According to r2SCAN-D4//ωB97X-D3(BJ), gaseous Rh(GeH2Cl)Cl2 has an energy of the singlet relative to the triplet of 17.5 kJ/mol.
According to PW6B95-D3(BJ)//ωB97X-D3(BJ), gaseous Mo(NH2)2Cl2 has an energy of the singlet relative to the triplet of 14.5 kJ/mol.